Simulation summary

## α-cristobalite SiO2(101) with a single-silanol density of 4.9 nm⁻², band of the O-H stretch of OH bonded to Si (one mode per cell) at the reacting site before the step O-MoOCl3* + H → O-MoOCl2* + HCl (earlier: MoOCl4 binds at O-H and loses Cl as HCl), 1.6 nm² cell
rev-vdW-DF2 results
mean bond length ⟨r⟩ of the stretching bonds: 0.973 Å